When WSeO6 [P4/mmm, No. 123] (P = 3 GPa) is calculated with r2SCAN, the DOS at EF is 0.152 states/eV per atom.
We ran LAK on CoNi2Si6 [Immm] and found that its DOS at EF is 0.126 states/eV per atom.
When SbBPAs [R3m, No. 160] (cell parameters taken from TlBPAs) is calculated with PBEsol, the DOS at EF is 0.441 states/eV per atom and the average Fermi velocity is 5.555 10⁵ m/s.
We ran PBE on CoPdCuIn [F-43m, No. 216] (P = 4 GPa) and found that its DOS at EF is 1.628 states/eV per atom, its average Fermi velocity is 1.705 10⁵ m/s, its spin polarisation in the vicinity of the Fermi level is -78.21 % and its largest atomic spin magnetic moment is 1.480 Bohr magnetons.
When InBi [Pmmn, No. 59] is calculated with PBEsol, the DOS at EF is 0.464 states/eV per atom.
When MnWSb2 [P-3m1] is calculated with PBEsol, the DOS at EF is 1.147 states/eV per atom and the largest atomic spin magnetic moment is 3.098 Bohr magnetons.
We ran PBEsol on PbVCO [P3m1, No. 156] (+1.5% shear deformation between [1-100] and [0001]) and found that its DOS at EF is 0.200 states/eV per atom, its average Fermi velocity is 5.227 10⁵ m/s, its strain energy is 0.072 meV atom⁻¹ and its shear stress σs is 0.099 GPa.
We ran LDA on CaGa2 [I41/amd, No. 141] and found that its DOS at EF is 0.526 states/eV per atom.
We ran WC+SOC on θ-TaN [P-6m2] (-1.2% biaxial strain in the (0001) plane) and found that its DOS at EF is 0.022 states/eV per atom.
When B2NSb [P3m1, No. 156] is calculated with r2SCAN, the DOS at EF is 0.202 states/eV per atom.
We ran PBEsol on ordered PtSi0.25Ge0.75 [R3, No. 146] and found that its DOS at EF is 0.239 states/eV per atom.
We ran r2SCAN on WTiCN [P-3m1, No. 164] and found that its DOS at EF is 0.670 states/eV per atom.
We ran r2SCAN on Ti3NiSi4 [Pm, No. 6] (P = 7.5 GPa) and found that its DOS at EF is 0.436 states/eV per atom.
We ran LDA on MgTiAgTl [F-43m, No. 216] (cell parameters taken from MgHfAgTl) and found that its DOS at EF is 0.713 states/eV per atom, its average Fermi velocity is 2.576 10⁵ m/s and its largest atomic spin magnetic moment is 0.001 Bohr magnetons.
When PtPdZn2 [Pmmm, No. 47] is calculated with WC, the DOS at EF is 0.196 states/eV per atom and the average Fermi velocity is 11.41 10⁵ m/s.
We ran PBEsol on Ga2Se3 [R-3c, No. 167] (P = 0.5 GPa) and found that its DOS at EF is 0.015 states/eV per atom.
We ran RPBE on VN [Fm-3m, No. 225] and found that its DOS at EF is 0.949 states/eV per atom and its average Fermi velocity is 4.165 10⁵ m/s.
When FeCoNi [I4mm] is calculated with r2SCAN, the DOS at EF is 0.901 states/eV per atom, the average Fermi velocity is 3.035 10⁵ m/s, the spin polarisation in the vicinity of the Fermi level is -71.29 % and the largest atomic spin magnetic moment is 2.893 Bohr magnetons.
When Ta2MoHg [Fm-3m] (at 12 GPa) is calculated with PBE (remark: doubtful), the DOS at EF is 0.243 states/eV per atom and the average Fermi velocity is 2.427 10⁵ m/s.
We ran PBE+D3(BJ) on Cs2AuSbBr6 [P4/mmm, No. 123] (remark: doubtful) and found that its DOS at EF is 0.154 states/eV per atom.
When ZrWSi4 [F222] is calculated with PBEsol, the DOS at EF is 0.285 states/eV per atom.
When Au7Ag [Pmmm, No. 47] is calculated with PBE, the DOS at EF is 0.283 states/eV per atom.
We ran r2SCAN on MoNbS2Se2 [P-6m2, No. 187] and found that its DOS at EF is 0.484 states/eV per atom.
When Ti3W3SiGe2 [P-62m, No. 189] is calculated with PBEsol, the DOS at EF is 0.862 states/eV per atom.
We ran PBE on TaNbP2 [P3m1] and found that its DOS at EF is 0.442 states/eV per atom and its average Fermi velocity is 2.031 10⁵ m/s.
When Mo2Co3Ni3 [Pmmm] (on the lattice of Fe2Co3Ni3) is calculated with optB86b-vdW, the DOS at EF is 1.167 states/eV per atom.
When WReS2Se2 [P-6m2, No. 187] (P = 6 GPa) is calculated with r2SCAN+rVV10 (remark: doubtful), the DOS at EF is 0.306 states/eV per atom.
When MgNiTe2 [P-4m2, No. 115] is calculated with PBE, the DOS at EF is 0.756 states/eV per atom and the average Fermi velocity is 4.062 10⁵ m/s.
We ran PBE on Pd2CuAg [C2/m, No. 12] (cell parameters taken from Pd2AuAg) and found that its DOS at EF is 0.562 states/eV per atom and its average Fermi velocity is 5.329 10⁵ m/s.
We ran PBE on TiC [P63/mmc] (at 10 GPa) and found that its DOS at EF is 0.141 states/eV per atom.
When SrPbZrNbO6 [I-4, No. 82] is calculated with vdW-DF-C09, the DOS at EF is 0.329 states/eV per atom.
We ran PBE on MgCuSe2 [P3m1, No. 156] and found that its DOS at EF is 0.606 states/eV per atom and its average Fermi velocity is 3.208 10⁵ m/s.